DFT results

compound & space group & case & functional & remark & bulk modulus [GPa] \\
\hline
AlCe2Rh3 & R-3m, rhombohedral & keeping the La2Rh3Al lattice & r2SCAN & doubtful & 82 \\